Computed values

wurtzite AlN with compensating vacancies on 4.17% of the cation sites and compensating vacancies on 4.17% of the N sites, stress-free, Al46N46 cell, single domain
functional: r2SCAN+rVV10
piezoelectric constant d33: 6.6 pm/V
piezoelectric constant d31: -2.5 pm/V
piezoelectric constant d15: -2.4 pm/V
piezoelectric constant d33,f of a clamped film (along c): 4.96 pm/V

O-terminated TiN(111) (1 ML of O on the sites of the next N layer, with H on one third of the O atoms), Br atom (no bond to the surface; accepting 2 H bonds from O) of reacted HBr (split into Br (with no bond to the surface) and H (on O)), coverage 1.08 per nm²
functional: r2SCAN ΔSCF on r2SCAN+rVV10 geometries
remark: its lab check passed, but had no case like this; an idealized termination; other products may be lower
core-level Br 3d5/2 binding energy (from the Fermi level, calibrated to one measured line): 67.96 eV

LiF(100), reaction Li* + F* + SiH4(g) → LiH* + SiH3F(g) at a top Li atom (originally bonded to 5 F), 1.18 nm² cell
functional: HSE06-D3(BJ)//r2SCAN+rVV10
remark: not checked against measurements
reaction energy of the ligand's uptake: 1.44 eV

reaction Cu(dmap)2* → Cu(CH3N(CH3)CH2C(CH3)O)(dmap)* + H* on Al-terminated θ-CuAl2(001) precovered with 5.5 CH3 per nm², 1.83 nm² cell, dmap: 1-dimethylamino-2-propoxide
functional: harmonic transition-state theory on RPBE//rev-vdW-DF2
remark: the surface itself rearranges; the layer rearranges into a higher form than its reference, and a lower one may exist; may be too fast, as any rise to the separated fragments isn't counted
log10 of the forward rate constant in s⁻¹ (200 °C): -6.3
log10 of the forward rate constant in s⁻¹ (300 °C): -2.9
log10 of the forward rate constant in s⁻¹ (400 °C): -0.5
log10 of the reaction probability per collision from the gas (300 °C, if the layer doesn't block it): -18.3